According to r2SCAN+rVV10, molybdenum (211) surface, bare before adsorption, with 1.0 × 10¹⁴ Br atoms/cm² adsorbed (0.97 nm² slab cell) (remark: from a provisional projection; r2SCAN+rVV10's magnetism here may be an artefact) has a mean ICOHP of the intact back bonds to Mo before the modification (surface Mo bonded to 1 Br of the added atoms) of -2.58 eV and a mean ICOHP of the intact back bonds to Mo after the modification (surface Mo bonded to 1 Br of the added atoms) of -2.39 eV.